First-principles data

AuCuCs2Cl6 (100) surface (I4/mmm, tetragonal), 10.7 Å film by optB88-vdW => EA 5.25 eV